* Fr2NaInF6 (Fm-3m), (110) surface, 9.5 Å film: DFT-r2SCAN ionization energy 7.9 eV
* (110) CdZnTe₂ surface (Pmc2₁, no. 26), 7.7 Å thick layer: PBEsol+D3(BJ) ionization energy 5.3 eV